- Ni5Al3 (space group No. 65), off-center N_Al, Al 2b site, a < b: PBEsol + defect scattering theory (remark: not checked against measurements) residual resistivity in the dilute limit (averaged over directions) 34.6 μΩ cm per at.%
- a-Ga-Zn-O (cation ratio Ga:Zn = 1:2), Zn atom (with a share of the trapped electrons; neighbours O at 1.98, 2.00 and 2.07 Å; nearest metal Ga at 2.35 Å; 5.37 Å from the defect) at an O vacancy holding one H (charge -1; as H on metal; the missing O was bonded to 2 Ga and 1 Zn; nearest metals Zn at 1.6 Å, Ga at 1.8 Å, Zn at 3.0 Å, Ga at 3.2 Å and Zn at 3.3 Å): LAK ΔSCF on r2SCAN geometries (remark: not checked against measurements; a learned potential made the glass; metals trap two of the electrons, and in HSE06 such forms are almost never as stable as charge +1; without the cell's charged background, about 0.2 eV higher per unit of positive charge) core-level Zn 2p binding-energy shift (relative to its element's mean in the defect-free film) -0.18 eV
- α-quartz germanium(IV) oxide, C substituting for O: hybrid DFT (HSE06) (remark: this charge state isn't settled) distance from the C atom to its nearest neighbour, Ge (charge -2) 1.82 Å, displacement of the C atom from the lattice site (charge -2) 0.28 Å
- low-density a-InGaZnO4 (ρ = 4.75 g/cm³), Ga atom (bonded to 4 O at 1.82 to 1.89 Å) (the higher in coupling of 2 such), melt-quench model no. 5, without defects: r2SCAN with semicore states (remark: such values missed their lab check; a learned potential made the glass) quadrupole coupling C_Q of ⁷¹Ga 24.3 MHz
- product complex for the gas-phase protonolysis reaction Rh(CH2CHCH2)3 + H2O2 → Rh(CH2CHCH2)2(OOH) + CH3CHCH2, in the singlet electronic state: ωB97X-D3(BJ) Rh-C distance (bond that the reaction breaks) 2.44 Å, Rh-C Mayer bond order (bond that the reaction breaks) 0.64, H-O distance (bond that the reaction breaks) 2.25 Å, H-O Mayer bond order (bond that the reaction breaks) 0.00, Rh-O distance (bond that the reaction forms) 2.08 Å, Rh-O Mayer bond order (bond that the reaction forms) 0.59
- SiF3⁻ formation through loss of neutral NH3 in DEA to gaseous SiF3(NH3): r2SCAN-D4//ωB97X-D3(BJ) (remark: not checked against measurements) thermochemical threshold energy at 0 K -1.65 eV
- Cu2Sb (space group P4/nmm), r2SCAN structure: hybrid DFT (HSE06) mean Fermi velocity 11.9 ×10⁵ m/s
- tantalum disilicide (space group No. 180), O atoms dispersed at random in the lattice interstices, N_defects/N_sites = 12.2/100: r2SCAN on PBEsol geometries (remark: the interstitials may not be on their most stable site) rough share of the projected density of states at the Fermi level (on Ta) 80 %, rough share of the projected density of states at the Fermi level (on Si) 16 %, rough share of the projected density of states at the Fermi level (on O) 4 %
- amorphous HfO2 with 6.7 OH per nm², reaction O-H* + Ru(tmm)(CO)3 → O-Ru(CO)3(tmm·H)* (Ru(tmm)(CO)3 = tricarbonyl(trimethylenemethane)ruthenium) at a full inhibitor layer of 3-hexyne (bound by hexyne + H* → C6H11*; 2.5 per nm²), 1.19 nm² cell, gas at 10 Pa: transition-state theory on HSE06-D3(BJ)//r2SCAN+rVV10 (remark: not checked against measurements; one patch of a glass that a learned potential made; the product can fall back, so it assumes a further step that takes 1 s; with estimated vibrations) log10 of the net rate per site in s⁻¹, ignoring competing reactions (150 °C) -29.7, log10 of the net rate per site in s⁻¹, ignoring competing reactions (250 °C) -25.1, log10 of the net rate per site in s⁻¹, ignoring competing reactions (350 °C) -23.3
- the reaction cyclo[CCH2CH2CHCHCHCH2CH]* → cyclo[CCH2CHCHCHCHCH2CH]* + H* on Al-terminated θ-CuAl2(001): harmonic transition-state theory on r2SCAN+rVV10//rev-vdW-DF2 (remark: the same calculation in rev-vdW-DF2 missed its lab check on barriers) log10 of the forward rate constant in s⁻¹ (200 °C) 0.7, log10 of the forward rate constant in s⁻¹ (300 °C) 2.9, log10 of the forward rate constant in s⁻¹ (400 °C) 4.5, log10 of the backward rate constant in s⁻¹ (300 °C, per site at unit coverages) 6.1
- AlAs(110) clean surface, reaction Ga(CH3)3(g) → Ga(CH3)2* + CH3* (dissociative adsorption; Ga(CH3)2 goes to the As atom and CH3 to the Al atom) at two bonded surface atoms (bare Al and bare As), surface cell area 1.36 nm²: r2SCAN+rVV10 (remark: not checked against measurements) reaction energy (from the separated reactants to the product) -1.66 eV
- clean AlN(11-20), reaction SiH4(g) → SiH3* + H* (dissociative adsorption; SiH3 goes to the N atom and H to the Al atom) at two bonded surface atoms (bare Al and bare N), 1.07 nm² cell: ωB97M-V//r2SCAN+rVV10 (remark: r2SCAN+rVV10 missed its lab check on barriers) activation barrier (from the adsorbed state) 0.07 eV, transition-state energy (relative to the separated reactants) -0.70 eV, reverse barrier 1.07 eV
- nickel monosilicide (space group No. 62), Pd substituting for Si: PBEsol + defect scattering theory (remark: not checked against measurements) residual resistivity in the dilute limit (averaged over directions) 11.9 μΩ cm per at.%
- amorphous SiCN:H with a hydrogen content of 39 at.% (simulation cell Si36N22C28H54), one CH4 molecule: transition-state theory on rev-vdW-DF2 on r2SCAN+rVV10 geometries (remark: not checked against measurements; the glass is a bond-switching model; uncertain by an order of magnitude or more; a real film may be far more permeable; in some cells one of the path's saddles is unconfirmed, so the barrier may be too low) log10 of the permeability in mol/(m s Pa) (dilute gas, 25 °C, median over 5 cells) -30.8, log10 of the permeability in mol/(m s Pa) (dilute gas, 200 °C, median over 5 cells) -25.1, log10 of the permeability in mol/(m s Pa) (dilute gas, 400 °C, median over 5 cells) -22.1
- the aqueous half-reaction [PtCl2(OH)3(H2O)]⁻ + 2 H⁺ + 2 e⁻ ⇌ [PtCl2(OH)(H2O)]⁻ + 2 H2O: PBE0-D3(BJ)/SMD//B3LYP-D4 with no outer waters (remark: the same calculation in ωB97M-V/SMD missed its lab check; the method's mean absolute error on like measurements is 0.38 V) standard reduction potential vs SHE 1.13 V
- amorphous Ga-Zn oxide (Ga:Zn = 1:5), O atom (neighbours Ga at 1.85 Å (which has 4 O), Zn at 1.91 Å (4 O), Zn at 1.98 Å (3 O); 2.44 Å from the defect) at an O vacancy (charge 0; the missing O was bonded to 1 Ga and 3 Zn; nearest metals Zn at 1.3 Å, Zn at 1.6 Å, Zn at 1.8 Å, Ga at 2.3 Å and Zn at 3.3 Å): HSE06 on r2SCAN geometries (remark: such values missed their lab check; a learned potential made the glass) quadrupole coupling C_Q of ¹⁷O 3.79 MHz, field-gradient asymmetry η 0.28